Within HSE06-D3(BJ)//r2SCAN+rVV10, the reaction F* + HfCl4 → Cl* + HfFCl3 on fluorine-functionalized amorphous HfO₂ at a coverage of 6.7 F/nm² (1.19 nm² cell) (remark: r2SCAN+rVV10 missed its lab check on barriers; one patch of a glass that a learned potential made; the saddle may be that of another motion; the slab has a lower form) is found to have a transition-state energy (relative to the separated reactants) of -1.30 eV.